DFT results

We ran r2SCAN+rVV10 on C16H8Br2O4 (C2/c) and found that its splitting of the top two valence bands is 0.00 eV.

We ran r2SCAN on Zn₂TiF₈ (No. 12) and found that its volume per atom is 12 Å³/atom.

When BiAsO4 (Pmn21) is calculated with r2SCAN, the average partial charge on bismuth by Bader partitioning is 2.10 e, the average partial charge on arsenic by Bader partitioning is 2.80 e and the average partial charge on oxygen by Bader partitioning is -1.23 e.

When MgZrPtCu (No. 216) is calculated with r2SCAN, the stiffness matrix element C11 is 176 GPa, the stiffness matrix element C12 is 116 GPa and the stiffness matrix element C44 is 58.8 GPa.

When C₁₆H₁₂Br₂N₄O₂ (No. 2) is calculated with r2SCAN+rVV10, the energy above the convex hull is 353 meV/atom, the cohesive energy is 5.02 eV atom⁻¹ and the mass density is 1.92 g/cm^3.

We ran r2SCAN on RbK(O2)3 (C2/m) and found that its electron density-of-states effective mass is 10 m0, its effective density of states for electrons at T = 300 K is 8.4e+20 cm⁻³, its spacing of the two lowest conduction bands in the spin channel of the CBM is 0.25 eV, its hole effective mass m_p* is 3.9 m0, its DOS effective mass m*_DOS (holes) is 9.6 m0 and its N_V (300 K) is 7.5e+20 cm⁻³.

We ran r2SCAN+rVV10 shifted to the HSE06 gap on C₃₀H₁₀Eu₄O₂₆ (No. 2) and found that its long-wavelength limit of the optical refractive index n_∞ is 1.85, its electronic contribution to the dielectric constant is 3.42, its index of refraction at 589 nm is 2.04, its long-wavelength birefringence is 0.198, its refractive-index anisotropy at 589 nm is 0.256 and its direct absorption onset at α = 1 μm⁻¹ is 2.24 eV.

We ran r2SCAN on Cr₂C (No. 164) and found that its average partial charge on chromium by Bader partitioning is 0.76 e and its average partial charge on carbon by Bader partitioning is -1.53 e.